When CaAuMgSi2 (space group I-4m2) is calculated with TPSS, the DOS within ~0.2 eV of EF is 0.212 states/eV per atom.
When orthorhombic TaSi2 (space group Cmcm, #63) (in the HfSi2 lattice) is calculated with PBEsol, the DOS within ~0.2 eV of EF is 0.457 states/eV per atom.
We ran HSE12s+SOC on cubic LiCu2Si (space group Fm-3m, #225) and found that its DOS within ~0.2 eV of EF is 0.189 states/eV per atom and its ⟨vF⟩ is 12.84 10⁵ m/s.
When orthorhombic TaAs (space group Immm, #71) (in the TaSi lattice) is calculated with MN15-L, the DOS within ~0.2 eV of EF is 0.568 states/eV per atom and the ⟨vF⟩ is 5.343 10⁵ m/s.
When tetragonal Ta3Pd2 (space group I4/mmm, #139) (in the V3Pd2 lattice) is calculated with revTPSS, the DOS within ~0.2 eV of EF is 0.592 states/eV per atom.
When CaPtSiGe2 (space group I4mm) (+2.4% biaxial strain in the (110) plane, other dimensions held) is calculated with HSE06, the DOS within ~0.2 eV of EF is 0.273 states/eV per atom, the E(ε) − E(0) is 14.55 meV atom⁻¹ and the average in-plane stress (σxx + σyy)/2 (tensile > 0) is 4.853 GPa.
When ScLi2Sb (space group P4/mmm) is calculated with PBEsol, the DOS within ~0.2 eV of EF is 0.351 states/eV per atom, the ⟨vF⟩ is 3.964 10⁵ m/s, the isotropic shear modulus μ (Hill approximation) is 38.43 GPa, the polycrystalline Young's modulus (Hill) is 90.32 GPa, the elastic stiffness constant C11 is 107.8 GPa and the elastic stiffness constant C12 is 53.12 GPa.
When tetragonal Sc3PTe2 (space group I4/mmm, #139) is calculated with r2SCAN, the DOS within ~0.2 eV of EF is 0.442 states/eV per atom, the isotropic shear modulus μ (Hill approximation) is 39.12 GPa, the polycrystalline Young's modulus (Hill) is 96.60 GPa, the elastic stiffness constant C11 is 135.3 GPa, the elastic stiffness constant C12 is 55.74 GPa and the elastic stiffness constant C13 is 35.82 GPa.
We ran HSE12s on rhombohedral MgSc2O (space group R-3m, #166) and found that its DOS within ~0.2 eV of EF is 0.489 states/eV per atom and its ⟨vF⟩ is 3.852 10⁵ m/s.
We ran PBEsol on WRu (space group R3) (on the lattice of WMo) and found that its DOS within ~0.2 eV of EF is 0.999 states/eV per atom.
We ran r2SCAN on LaNi2Ga (space group R-3m) (on the lattice of LaNi2Si) (remark: doubtful: the average over energy may be far from the value at the Fermi level itself, and can even change the other way) and found that its DOS within ~0.2 eV of EF is 0.698 states/eV per atom.
When tetragonal Ti2FeIr2PdAl2 (space group P-4m2, #115) is calculated with PBEsol, the DOS within ~0.2 eV of EF is 0.469 states/eV per atom, the spin polarization near the Fermi level is 30.77 % and the largest atomic spin magnetic moment is 0.715 μ_B.
When monoclinic TiAlTa2C4 (space group P2/m, #10) is calculated with HSEsol, the DOS within ~0.2 eV of EF is 0.155 states/eV per atom.
We ran TM on HfTe (space group P-6m2) (at 8 GPa) and found that its DOS within ~0.2 eV of EF is 0.103 states/eV per atom.
When tetragonal LaMn2Ga2 (space group I4/mmm, #139) is calculated with r2SCAN (remark: not the ground state), the DOS within ~0.2 eV of EF is 0.596 states/eV per atom, the spin polarization near the Fermi level is 16.22 % and the largest atomic spin magnetic moment is 4.005 μ_B.
We ran r2SCAN on Mo2GaC MAX phase (space group P63/mmc, #194) (-1% strain applied along the [1-100] axis) and found that its DOS within ~0.2 eV of EF is 0.528 states/eV per atom, its E(ε) − E(0) is 0.846 meV atom⁻¹ and its uniaxial stress (tension positive) is -2.171 GPa.